clean W(110) surface, tris(dimethylamino)silane adsorbed, surface cell area 1.13 nm² by transition-state theory on optB88-vdW//r2SCAN+rVV10 (remark: not checked against measurements) → Arrhenius activation energy for molecular desorption (250 °C) 1.75 eV, log10 of the first-order rate constant for molecular desorption in s⁻¹ at 150 °C 0.7, log10 of the first-order rate constant for molecular desorption in s⁻¹ at 250 °C 4.8, log10 of the first-order rate constant for molecular desorption in s⁻¹ at 350 °C 7.4, log10 of the first-order rate constant for molecular desorption in s⁻¹ at 450 °C 9.4
Ag [Fm-3m, No. 225], vacancy-mediated jump of one Ru solute atom into an adjacent vacant Ag site, migration path of 2.9 Å, initial-to-final site vector (0, 0.5, 0.5) in crystal coordinates by PBEsol + a wind-force scattering model (remark: the same calculation in r2SCAN missed its lab check; the functionals differ widely; not relaxed in its magnetic state) → K (= Z*_w·ρ, j ∥ jump direction, negative along the electron flow) -752 uOhm cm
3-layer MoS₂ with AbA BaB AbA stacking, stacking listed bottom to top, anions in uppercase by optB86b-vdW (remark: not checked against measurements) → avg. ESP at layer 2 atoms minus avg. ESP at layer 1 atoms (bottom-up numbering) 7.6 mV, avg. ESP at layer 3 atoms minus avg. ESP at layer 2 atoms (bottom-up numbering) -7.6 mV
Br-loss channel forming BI⁻ in DEA to gaseous BBrI by CCSD(T)//ωB97X-D3(BJ) (remark: not checked against measurements) → thermochemical onset at 0 K 2.23 eV
BAs [F-43m, No. 216], (111) ISF, 2% in-plane biaxial compression, periodic images 47 Å apart by r2SCAN meta-GGA (remark: not checked against measurements) → calculated band gap of the perfect crystal 1.237 eV
clean Ru(0001) surface, (tert-butylimido)tris(dimethylamido)tantalum adsorbed, surface cell area 1.01 nm² by transition-state theory on r2SCAN+rVV10 (remark: crowded by its periodic images) → Arrhenius activation energy for molecular desorption (250 °C) 4.04 eV, lg(A/s⁻¹) for desorption of the undissociated molecule, T = 250 °C 23.7, log10 of the first-order rate constant for molecular desorption in s⁻¹ at 150 °C -24.5, log10 of the first-order rate constant for molecular desorption in s⁻¹ at 250 °C -15.2, log10 of the first-order rate constant for molecular desorption in s⁻¹ at 350 °C -9.0, log10 of the first-order rate constant for molecular desorption in s⁻¹ at 450 °C -4.5
a-InZnO (In:Zn = 1:5), O atom (bonded to 1 In and 3 Zn; 3.75 Å from the defect) at interstitial H (charge -1; as a hydroxyl; nearest metals Zn at 2.3 Å, Zn at 2.3 Å, Zn at 2.6 Å, Zn at 2.7 Å and Zn at 2.9 Å) by LAK on r2SCAN geometries (remark: such values missed their lab check; a learned potential made the glass; it may ionize in a larger cell; metals trap two of the electrons, and in HSE06 such forms are almost never as stable as charge +1) → nuclear quadrupole coupling constant C_Q of ¹⁷O -1.87 MHz
F⁻ production by DEA to gas-phase SiHFBr₂ with SiHBr₂ as the neutral fragment by PBE0-D3(BJ)//ωB97X-D3(BJ) (remark: not checked against measurements) → thermochemical onset at 0 K 3.01 eV
dissociation of adsorbed CH₂OH into adsorbed CHOH and H on Ir(111) by r2SCAN+rVV10//rev-vdW-DF2 (remark: the same calculation in rev-vdW-DF2 missed its lab check) → activation barrier relative to the adsorbed reactant 0.36 eV
interstitial H near the interface of Si3N4 on the polar faces of Al0.25Ga0.75N, 1.4 Å into the amorphous Si3N4 from interface 1, the metal face, (0001), of Al0.25Ga0.75N against Si3N4, bonded to 1 N at charge +1, bonded to 1 Si at charge -1 by TASK (remark: one site in one model; one charge is only metastable; the H stays a proton, with its electrons on the stack's own atoms; the same calculation in HSE06 missed its lab check) → (+1/0) charge transition level above the VBM of Al₀.₂₅Ga₀.₇₅N 3.75 eV
amorphous In-Ga-Zn-O (In:Ga:Zn = 1:2:1), O atom (bonded to 2 In and 1 Ga; 3.22 Å from the defect) at an O vacancy holding one H (charge -1; as H on metal; the missing O was bonded to 1 In and 2 Ga; nearest metals In at 1.6 Å, Ga at 1.7 Å, Ga at 2.0 Å, Zn at 3.4 Å and In at 3.8 Å) by r2SCAN meta-GGA (remark: such values missed their lab check; a learned potential made the glass; metals trap two of the electrons, and in HSE06 such forms are almost never as stable as charge +1; the sign means little, as η is near 1) → nuclear quadrupole coupling constant C_Q of ¹⁷O 4.48 MHz, EFG asymmetry parameter η 0.96
isolated slab with 2 metal-atom layers built from bulk antipolar Pbca ZrO₂ in the (010) orientation, pristine surface, indexed using lattice parameters 10.1, 5.3 and 5.1 Å by r2SCAN on r2SCAN+rVV10 geometries (remark: not checked against measurements) → total energy of the corresponding bulk phase relative to the bulk m-phase (P21/c) 39.8 meV per cation
diamond cubic Si [Fd-3m], Cu on Si's site, charge 0, spin 1/2, about Cs symmetry, nucleus: Si with 3 Si at 2.32 to 2.39 Å and 1 Cu at 2.33 Å, 3.67 Å from the atom with the most spin by HSE06 hybrid DFT (remark: not the lowest state that a search found; not HSE06's ground state; may be spin-contaminated; sensitive to the k-mesh; rough, as it's sensitive to the k-mesh; the isotropic part lacks core polarization) → smallest-magnitude principal value of the ²⁹Si hyperfine tensor 82.0 MHz, ²⁹Si hyperfine parameter A_2 (principal values ordered by magnitude) 83.1 MHz, ²⁹Si A-tensor eigenvalue of greatest magnitude 145 MHz
thermal ALD of Mo on Mo(110) from MoCl4, then H2, doses: 10 Pa for 2 s then 100 Pa for 10 s, with 5 s purges by a mean-field microkinetic model on optB88-vdW//rev-vdW-DF2 (worse than guessing on published processes) (remark: this model missed its lab check; no growth of Mo; that may be false, as this functional puts deposition too far uphill) → net number of Mo atoms deposited per unit area per cycle at 200 °C 0.00 atoms/nm², net number of Mo atoms deposited per unit area per cycle at 300 °C 0.0096 atoms/nm²
a-InGaZnO₄ (low density, 4.75 g/cc), In atom (bonded to 5 O at 2.09 to 2.29 Å), no defects, quench #8 by LAK on r2SCAN geometries (remark: such values missed their lab check, which had only other elements; a learned potential made the glass) → ¹¹⁵In quadrupolar coupling constant C_Q 274 MHz
zinc-blende GaAs [F-43m], Ag on Ga's site, with the pure elements as reservoirs by r2SCAN with HSE06 band edges (remark: not checked against measurements) → ΔH_f (E_F = E_VBM + E_g/2) 2.35 eV, most stable charge state with the Fermi level at midgap -2 e